Computed values

Compound; Space group; Method; Formation energy [eV atom⁻¹]
ordered Zr0.125Ti0.875N; No. 225; r²SCAN; -1.91
Nb4As3; No. 63; GGA-PBEsol; -0.67
Ti3AlB4; No. 47; r²SCAN; -0.91
Ba6CaHf(BO3)6; No. 148; r²SCAN; -3.12